Computed values

Hf4O (No. 64)
functional: r2SCAN
electrons per atom (filled shells, Hf 5d): 2.9
band centre from the Fermi level (filled shells, Hf 5d): -1.82 eV
electrons per atom (filled shells, O 2p): 4.8
band centre from the Fermi level (filled shells, O 2p): -7.58 eV

Rh4La2GeSb3 (No. 115)
functional: r2SCAN
volume: 21.0 Å³/atom